Calculated properties

WC gives MgHg3S2Se2 (space group R3m, #160) a mean atomic volume of 27.1 Å³/atom.
HSE06 hybrid DFT predicts that BaOs2O6 (space group P-31m, #162) has a mean atomic volume of 15.0 Å³/atom.
DFT (PBEsol) gives Zn2SnSiAs4 (space group I-42m) (-0.8% biaxial strain in the (001) plane) a mean atomic volume of 22.8 Å³/atom.
rVV10 predicts that VHfS3Se (space group P3m1, #156) has a mean atomic volume of 21.3 Å³/atom.
r²SCAN-L predicts that BaSr2Te3 (space group P-3m1) has a mean atomic volume of 39.3 Å³/atom.
OFR2 gives VIr2Zn (space group P4/mmm, #123) (+2% biaxial strain in the (001) plane) a mean atomic volume of 13.8 Å³/atom.
r²SCAN-L predicts that YPdCd4 (space group F-43m, #216) has a mean atomic volume of 21.6 Å³/atom.
r2SCAN meta-GGA gives wurtzite SiGe (space group P63mc, #186) a mean atomic volume of 21.3 Å³/atom.